DFT results

compound  system  theory  minimum bond length from adsorbed-species carbon to surface rhodium [angstrom]  minimum bond length from adsorbed-species oxygen to surface rhodium [angstrom]  length of the longest C-H bond within the adsorbed species [angstrom]  adsorbate C–C bond length [angstrom]  internal C-O bond length of the adsorbate [angstrom]  internal O-H bond length of the adsorbate [angstrom]
CH3CHOH adsorbed on Rh(111) precovered with 1.9 (EtCp) per nm²  1.57 nm² cell  rev-vdW-DF2  2.08  2.30  1.11  1.51  1.47  0.99